Calculated properties

With ωB97M-V/SMD//B3LYP-D4, we obtain for aqueous-phase Si-H bond rupture in the silicon model Si(SiH3)F2-H by H3O⁺-driven acid hydrolysis (3 further explicit waters, etchant at 1 mol/L, associative path) (remark: this method missed its lab check; probably too high, as the hydronium must stay beside the bond) a Gibbs energy of the reactant complex relative to the separated reactants (25 °C) of 33.7 kJ/mol, a Gibbs energy of the first intermediate relative to the separated reactants (adduct, 25 °C) of 49.8 kJ/mol, a Gibbs energy of the second intermediate relative to the separated reactants (adduct, 25 °C) of 71.8 kJ/mol, a Gibbs energy of the third transition state relative to the separated reactants (Si-H breaks and H transfer, 25 °C) of 101.9 kJ/mol and a Gibbs energy of the product complex relative to the separated reactants (25 °C) of -50.4 kJ/mol.
Calculations on the aqueous MoO2(OH)-OMoO2OH + HF reaction (Mo–O cleavage, MoO3 cluster model) (4 further explicit waters, etchant at 1 mol/L, a path on which the metal first binds the new group) with ωB97M-V/C-PCM//B3LYP-D4 (remark: this method missed its lab check; includes the metal's uptake of water; the metal may hold too few waters; forms with a further bridge, which can be much lower, were left out) yield a Gibbs energy of the reactant complex relative to the separated reactants (25 °C) of -16.4 kJ/mol, a Gibbs energy of the first transition state relative to the separated reactants (Mo-F forms and H transfer, 25 °C) of -1.2 kJ/mol, a Gibbs energy of the intermediate relative to the separated reactants (with the bond whole and a new group other than water on the metal, 25 °C) of -44.7 kJ/mol, a Gibbs energy of the second transition state relative to the separated reactants (Mo-O breaks and H transfer, 25 °C) of 9.1 kJ/mol and a Gibbs energy of the product complex relative to the separated reactants (25 °C) of -31.0 kJ/mol.
With r2SCAN-D4/SMD//B3LYP-D4, we obtain for the aqueous cleavage of the Si-N bond of SiF3-N(SiH3)2 (a cluster model of silicon nitride) by HF (4 further explicit waters, etchant at 1 mol/L, associative path) (remark: this method missed its lab check) a Gibbs energy of the reactant complex relative to the separated reactants (25 °C) of 32.4 kJ/mol, a Gibbs energy of the first intermediate relative to the separated reactants (adduct, 25 °C) of -11.0 kJ/mol, a Gibbs energy of the second transition state relative to the separated reactants (H transfer, 25 °C) of 11.2 kJ/mol, a Gibbs energy of the second intermediate relative to the separated reactants (adduct, 25 °C) of 6.1 kJ/mol, a Gibbs energy of the third transition state relative to the separated reactants (Si-O forms, 25 °C) of 17.8 kJ/mol and a Gibbs energy of the third intermediate relative to the separated reactants (adduct, 25 °C) of -31.5 kJ/mol.
Calculations on F⁻ attack on a Si(OH)2F-OSi(OH)3 cluster representing SiO2 with Si–O bond rupture in aqueous medium (4 further explicit waters, etchant at 1 mol/L, associative path) with ωB97M-V/C-PCM//B3LYP-D4 (remark: this method missed its lab check) yield a Gibbs energy of the reactant complex relative to the separated reactants (25 °C) of -20.6 kJ/mol, a Gibbs energy of the first transition state relative to the separated reactants (Si-F forms, 25 °C) of 8.1 kJ/mol, a Gibbs energy of the intermediate relative to the separated reactants (adduct, 25 °C) of -19.1 kJ/mol, a Gibbs energy of the second transition state relative to the separated reactants (Si-O breaks, 25 °C) of 39.7 kJ/mol and a Gibbs energy of the product complex relative to the separated reactants (25 °C) of -7.5 kJ/mol.
With PBE0-D3(BJ)/SMD//B3LYP-D4, we obtain for the aqueous cleavage of the Si-N bond of Si(NH2)2F-NHSiH3 (a cluster model of silicon nitride) by H3PO4 (6 further explicit waters, etchant at 1 mol/L, associative path) (remark: this method missed its lab check) a Gibbs energy of the reactant complex relative to the separated reactants (25 °C) of 6.5 kJ/mol, a Gibbs energy of the first transition state relative to the separated reactants (Si-O forms, 25 °C) of 15.5 kJ/mol, a Gibbs energy of the first intermediate relative to the separated reactants (adduct, 25 °C) of -31.9 kJ/mol, a Gibbs energy of the second transition state relative to the separated reactants (H transfer, 25 °C) of -27.6 kJ/mol, a Gibbs energy of the second intermediate relative to the separated reactants (adduct, 25 °C) of -56.5 kJ/mol and a Gibbs energy of the third transition state relative to the separated reactants (Si-O forms, 25 °C) of -21.5 kJ/mol.
With LC-ωPBE-D3(BJ)/SMD//B3LYP-D4, we obtain for Hf-O bond breaking by HF2⁻(aq) in HfO2 modeled as a HfF3-OHf(OH)3 cluster (3 further explicit waters, etchant at 1 mol/L, a path on which the metal first binds the new group) (remark: this method missed its lab check; includes the metal's uptake of water; the metal may hold too few waters; forms with a further bridge, which can be much lower, were left out) a Gibbs energy of the reactant complex relative to the separated reactants (25 °C) of -103.0 kJ/mol, a Gibbs energy of the first transition state relative to the separated reactants (Hf-F forms and H transfer, 25 °C) of -75.6 kJ/mol, a Gibbs energy of the first intermediate relative to the separated reactants (with the bond whole and a new group other than water on the metal, 25 °C) of -175.3 kJ/mol, a Gibbs energy of the second transition state relative to the separated reactants (Hf-F forms and H transfer, 25 °C) of -131.5 kJ/mol, a Gibbs energy of the second intermediate relative to the separated reactants (with the bond whole and a new group other than water on the metal, 25 °C) of -200.4 kJ/mol and a Gibbs energy of the third transition state relative to the separated reactants (Hf-O breaks, 25 °C) of -140.3 kJ/mol.
With LC-ωPBE-D3(BJ)/SMD//B3LYP-D4, we obtain for the splitting of the Si–N linkage of Si(OSiH3)(NH2)2-NHSiH3 (a molecular model of silicon oxynitride) by the H2F3⁻ anion in aqueous media (3 further explicit waters, etchant at 1 mol/L, associative path) (remark: this method missed its lab check) a Gibbs energy of the reactant complex relative to the separated reactants (25 °C) of 14.5 kJ/mol, a Gibbs energy of the first transition state relative to the separated reactants (Si-F forms, 25 °C) of 31.0 kJ/mol, a Gibbs energy of the first intermediate relative to the separated reactants (adduct, 25 °C) of -31.5 kJ/mol, a Gibbs energy of the second transition state relative to the separated reactants (H transfer, 25 °C) of -21.3 kJ/mol, a Gibbs energy of the second intermediate relative to the separated reactants (adduct, 25 °C) of -46.7 kJ/mol and a Gibbs energy of the third transition state relative to the separated reactants (Si-F forms, 25 °C) of -7.1 kJ/mol.
Calculations on the aqueous oxidation of the Si-H bond of Si(SiH3)(OH)2-H (a cluster model of silicon) by H2O2 with F⁻ (3 further explicit waters, etchant at 1 mol/L, its parts already together, multistep oxidation) with r2SCAN-D4/SMD//B3LYP-D4 (remark: this method missed its lab check) yield a Gibbs energy of the reactant complex relative to the separated reactants (25 °C) of -4.4 kJ/mol, a Gibbs energy of the first transition state relative to the separated reactants (Si-O forms and 2 H transfers, 25 °C) of 80.2 kJ/mol, a Gibbs energy of the intermediate relative to the separated reactants (adduct, 25 °C) of 30.9 kJ/mol, a Gibbs energy of the second transition state relative to the separated reactants (H-O forms, Si-H breaks, O-O breaks and 2 H transfers, 25 °C) of 43.4 kJ/mol and a Gibbs energy of the product complex relative to the separated reactants (25 °C) of -442.6 kJ/mol.